crystal	symmetry	theory	result	lab value
KNi4P3O12	Pnnm	HSE06	calculated smallest direct band-gap energy Eg,dir 4.77 eV	-
FrNiI3	P63/mmc	HSE06	calculated smallest direct band-gap energy Eg,dir 2.63 eV; calculated Eg (with SOC) 2.50 eV	-
C21H14O2S	P21	HSE06	calculated smallest direct band-gap energy Eg,dir 1.82 eV; calculated Eg (with SOC) 1.76 eV	-
Mg7Si8O22F2	Pnnm	HSE06	calculated smallest direct band-gap energy Eg,dir 6.91 eV; calculated Eg (with SOC) 6.91 eV	-
silver aluminium selenide	R-3m	HSE06	calculated smallest direct band-gap energy Eg,dir 2.19 eV; calculated Eg (with SOC) 1.78 eV	AgAlSe2 (chalcopyrite, I-42d): band gap 2.55 eV
C20H8CoN6S8	P-1	HSE06	calculated smallest direct band-gap energy Eg,dir 1.24 eV	-
CoCaSrF6	P-31c	r²SCAN+U	calculated smallest direct band-gap energy Eg,dir 4.11 eV	-
MnICl	P21/c	HSE06	calculated smallest direct band-gap energy Eg,dir 3.73 eV; calculated Eg (with SOC) 3.63 eV	-
PtTeSe4	C2/m	HSE06	calculated smallest direct band-gap energy Eg,dir 0.68 eV; calculated Eg (with SOC) 0.45 eV; calculated direct band gap with SOC 0.67 eV	-
iron(III) selenate	R-3	HSE06	calculated smallest direct band-gap energy Eg,dir 4.00 eV	-
C14H21NO3Si	P-1	HSE06	calculated smallest direct band-gap energy Eg,dir 3.35 eV; calculated Eg (with SOC) 3.31 eV	-
PbHCl3	P-1	HSE06	calculated smallest direct band-gap energy Eg,dir 4.93 eV; calculated Eg (with SOC) 4.07 eV; calculated direct band gap with SOC 4.08 eV	-